compound	space group	method	remark	result
La1 O1 P1 Zn1	R-3m	DFT (PBEsol)	-	hole conductivity effective mass (directional harmonic mean) 0.414 m_0; Hill shear modulus 53.11 GPa; Young's modulus (Voigt–Reuss–Hill average) 135.6 GPa; c11 184.8 GPa; c12 72.34 GPa
Al1 Cl6 Cs1 Pb1	P312	r2SCAN meta-GGA	doubtful	hole conductivity effective mass (directional harmonic mean) 6.439 m_0
As2 Sr3	P-3m1	vdW-DF3-opt2	-	hole conductivity effective mass (directional harmonic mean) 0.268 m_0; Hill shear modulus 16.78 GPa; Young's modulus (Voigt–Reuss–Hill average) 43.39 GPa; c11 66.73 GPa; c12 30.60 GPa
Be2 Bi1 Li2 P1	P4mm	r2SCAN meta-GGA	-	hole conductivity effective mass (directional harmonic mean) 0.242 m_0
Ag3 K2 Na1 Sb2	R-3m	r2SCAN meta-GGA	-	hole conductivity effective mass (directional harmonic mean) 0.730 m_0
GaAl5N5P	R3	SG4	-	hole conductivity effective mass (directional harmonic mean) 0.740 m_0
Cd1 O4 Zn3	P-43m	DFT (PBEsol)	doubtful: the gap is so narrow that the bands may be inverted	hole conductivity effective mass (directional harmonic mean) 0.175 m_0
Be1 Mg1 Se2 Te4 Zn4	Cm	r2SCAN+D3(BJ)+SOC	-	hole conductivity effective mass (directional harmonic mean) 0.289 m_0; excess enthalpy over a mechanical mixture of Imm2 BeZn2SeTe2 and Imm2 MgZn2SeTe2 3.160 meV atom⁻¹